{"compound": "Sr-doped m-HfO2 (P21/c), 3.12 cat% Sr, with 1.56% compensating O vacancies", "system": "-3% biaxial strain relative to the polar phase's (001) plane, lowest-energy orientation for this phase, one Hf31SrO63 SQS cell", "method": "r2SCAN", "remark": "not checked against measurements", "total energy difference with respect to the Pca2_1 ferroelectric film [meV per formula unit]": -38.1}
{"compound": "a free-standing (001) film of 10 cation layers cut from rutile (P42/mnm) TiO2", "system": "2×2 cell, with 2 × (O replaced by 2 F) on each face per 84 Å² cell", "method": "r²SCAN on r²SCAN+rVV10 geometries", "remark": "not checked against measurements; these methods wrongly put other TiO2 phases below rutile", "energy relative to the bulk rutile (P42/mnm) phase and free HF and H2O at 0 K [meV per cation]": 148.3}
{"compound": "Cu", "space_group": "#225", "system": "self-supporting film (orientation (110), thickness 0.76 nm), 6 atomic layers thick, top surface covered by an ordered hydrogen overlayer at 5.5 atoms nm⁻², T = 300 K, current ∥ [1-10]", "method": "RPBE on rescaled r²SCAN geometries", "remark": "not checked against measurements", "width-normalized ballistic conductance [G₀/nm]": 7.28, "area-specific ballistic conductance G_bal/A [×10¹⁵ S/m²]": 0.723, "Sharvin conductance per unit area relative to the bulk value": 0.647, "σ/σ_bulk in the constant relaxation time approximation with τ = τ_bulk": 0.515, "ballistic conductance relative to the clean film along the same crystal direction": 0.584}
{"compound": "gaseous Ni(EtCp)", "system": "name: (ethylcyclopentadienyl)nickel", "method": "ωB97X-D3(BJ)", "shortest Ni–C bond length (central atom to ligand) [Å]": 2.132, "longest centre–ligand distance r_max(Ni–C) [Å]": 2.164}